When rhombohedral Au3AsS3 [R3c] is calculated with DFT-PBEsol, the density is 8.791 g/cm³, the mean distance to the nearest neighbour is 2.314 Å, the lattice constant a is 10.53 Å, the lattice constant c is 8.989 Å and the mean distance from the Au site to its 3 nearest neighbours is 2.597 Å. We ran DFT-PBEsol on cubic lead hafnate (at 2 GPa) and found that its mean electron mass is 0.27 m_e. When orthorhombic tantalum niobium oxide (TaNbO5) [Cmcm] is calculated with DFT-PBEsol (remark: doubtful), the hole mass (harmonic mean over directions) is 1.476 m_e. We ran DFT-PBEsol on ZrNiSi2 [Pmn21] (-1% biaxial strain in the (001) plane) and found that its density of states within about 0.2 eV of the Fermi level is 0.297 states/eV per atom, its energy relative to the unstrained cell is 2.818 meV/atom and its mean in-plane stress, positive in tension is -3.101 GPa.